Simulation summary

We ran r²SCAN+rVV10 on K2Au2SnS4 in P-1 and found that its theoretical density is 5.02 g/cm3, its formation energy with respect to competing phases is -14 meV/atom and its cohesive energy per atom is 3.59 eV atom⁻¹. In the lab, it shows a density of 4.941 g/cm³ (triclinic, X-ray density from lattice parameters).
When LiBaCoH6 in Cm is calculated with r2SCAN meta-GGA, the theoretical density is 3.26 g/cm3 and the formation energy with respect to competing phases is 19 meV/atom.